First-principles data

tantalum nickel selenide [#63], structure optimized with r2SCAN, axes chosen so that c > b > a by LAK + Boltzmann transport with a constant mean free path (remark: not checked against measurements; without dispersion, so weakly bound layers or chains may lie too far apart) -> orbital MR (B ⊥ I, Bλ = 100 T nm, three-axis average) 5.4 %, orbital MR (B ⊥ I, Bλ = 1000 T nm, three-axis average) 79 %, longitudinal orbital magnetoresistance Δρ/ρ at Bℓ = 100 T nm, averaged over three axes 2.5 %, longitudinal orbital magnetoresistance Δρ/ρ at Bℓ = 1000 T nm, averaged over three axes 18 %
CaPd2P2 [I4/mmm], r2SCAN structure by r²SCAN + Boltzmann transport with a constant mean free path (remark: not checked against measurements) -> orbital MR (B ⊥ I, Bλ = 100 T nm, three-axis average) 0.27 %, orbital MR (B ⊥ I, Bλ = 1000 T nm, three-axis average) 13 %, longitudinal orbital magnetoresistance Δρ/ρ at Bℓ = 100 T nm, averaged over three axes 0.21 %, longitudinal orbital magnetoresistance Δρ/ρ at Bℓ = 1000 T nm, averaged over three axes 12 %
Zr3Al2 [P42/mnm], r2SCAN structure by LAK + Boltzmann transport with a constant mean free path (remark: not checked against measurements) -> orbital MR (B ⊥ I, Bλ = 100 T nm, three-axis average) 4.0 %, orbital MR (B ⊥ I, Bλ = 1000 T nm, three-axis average) 67 %, longitudinal orbital magnetoresistance Δρ/ρ at Bℓ = 100 T nm, averaged over three axes 1.9 %, longitudinal orbital magnetoresistance Δρ/ρ at Bℓ = 1000 T nm, averaged over three axes 24 %
B33 nickel titanium [#63], r²SCAN geometry, a < c < b setting by r²SCAN + Boltzmann transport with a constant mean free path (remark: not checked against measurements) -> orbital MR (B ⊥ I, Bλ = 100 T nm, three-axis average) 1.2 %, orbital MR (B ⊥ I, Bλ = 1000 T nm, three-axis average) 37 %, longitudinal orbital magnetoresistance Δρ/ρ at Bℓ = 100 T nm, averaged over three axes 0.52 %, longitudinal orbital magnetoresistance Δρ/ρ at Bℓ = 1000 T nm, averaged over three axes 8.8 %
Ta2Se8I [I422], r2SCAN structure by r²SCAN+SOC + Boltzmann transport with a constant mean free path (remark: not checked against measurements; without dispersion, so weakly bound layers or chains may lie too far apart) -> orbital MR (B ⊥ I, Bλ = 100 T nm, three-axis average) 5.3 %, orbital MR (B ⊥ I, Bλ = 1000 T nm, three-axis average) 57 %, longitudinal orbital magnetoresistance Δρ/ρ at Bℓ = 100 T nm, averaged over three axes 4.7 %, longitudinal orbital magnetoresistance Δρ/ρ at Bℓ = 1000 T nm, averaged over three axes 61 %
Sc-Au-In compound ScAu2In [#225], after r2SCAN structural relaxation by HSE06 + Boltzmann transport with a constant mean free path (remark: not checked against measurements) -> orbital MR (B ⊥ I, Bλ = 100 T nm, three-axis average) 1.4 %, orbital MR (B ⊥ I, Bλ = 1000 T nm, three-axis average) 43 %, longitudinal orbital magnetoresistance Δρ/ρ at Bℓ = 100 T nm, averaged over three axes 0.97 %, longitudinal orbital magnetoresistance Δρ/ρ at Bℓ = 1000 T nm, averaged over three axes 14 %
Sr-Pt-In compound SrPtIn2 [#63], r²SCAN geometry, a < c < b setting by r²SCAN + Boltzmann transport with a constant mean free path (remark: not checked against measurements) -> orbital MR (B ⊥ I, Bλ = 100 T nm, three-axis average) 1.7 %, orbital MR (B ⊥ I, Bλ = 1000 T nm, three-axis average) 45 %, longitudinal orbital magnetoresistance Δρ/ρ at Bℓ = 100 T nm, averaged over three axes 0.55 %, longitudinal orbital magnetoresistance Δρ/ρ at Bℓ = 1000 T nm, averaged over three axes 14 %
zirconium copper phosphide (Zr4CuP) [#124], after r2SCAN structural relaxation by LAK + Boltzmann transport with a constant mean free path (remark: not checked against measurements) -> orbital MR (B ⊥ I, Bλ = 100 T nm, three-axis average) 5.2 %, orbital MR (B ⊥ I, Bλ = 1000 T nm, three-axis average) 110 %, longitudinal orbital magnetoresistance Δρ/ρ at Bℓ = 100 T nm, averaged over three axes 2.2 %, longitudinal orbital magnetoresistance Δρ/ρ at Bℓ = 1000 T nm, averaged over three axes 28 %